Simulation summary

[GGA-PBE] Nb6Fe8Ni8Si7 (Fm-3m, no. 225): formation enthalpy = -0.50 eV atom⁻¹
[PET-OMat-S (machine-learned potential)] In2AlGaSb3As (Cm, no. 8): formation enthalpy = -0.16 eV atom⁻¹